Simulation summary

With PBEsol, with independent particles, we obtain for hexagonal CaYOs4 (P6_3mc) (gap: HSE06) a layer thickness d (OD = 3, λ = 193 nm) of 52 nm, a thin-film refractive index (n) at λ = 193 nm of 1.40 and an Im(ñ) of the film at 193 nm of 2.09. With PBEsol, with independent particles, we obtain for tetragonal Pt6InSn (P4/mmm) (gap: HSE06) a layer thickness d (OD = 3, λ = 193 nm) of 56 nm, a thin-film refractive index (n) at λ = 193 nm of 2.00 and an Im(ñ) of the film at 193 nm of 1.90. With r²SCAN, with independent particles, we obtain for monoclinic BaRe2Os2Si4 (C2/m) (gap: HSE06) a layer thickness d (OD = 3, λ = 193 nm) of 53 nm, a thin-film refractive index (n) at λ = 193 nm of 1.90 and an Im(ñ) of the film at 193 nm of 2.00. Calculations on orthorhombic CaReB4 (Pbam) (gap: own) with r²SCAN, with independent particles yield a layer thickness d (OD = 3, λ = 193 nm) of 56 nm, a thin-film refractive index (n) at λ = 193 nm of 2.01 and an Im(ñ) of the film at 193 nm of 1.88.